crystal & system & method & remark & Gibbs energy barrier at 25 °C (largest rise from the reactants or any minimum reached first) [kJ/mol] & log10 of the Eyring rate per bond in s⁻¹ (25 °C, 1 mol/L of etchant) \\
\hline
aqueous-phase scission of the Si-O linkage by H$_{2}$F$_{3}$⁻ in the Si(CH$_{3}$)$_{2}$(OH)-OSiH$_{3}$ cluster representing an organosilicate low-κ dielectric & 3 additional explicit H₂O, etchant at 1 mol L⁻¹, associative reaction path & PBE0-D3(BJ)/SMD//B3LYP-D4 & this method missed its lab check & 78.0 & -0.9 \\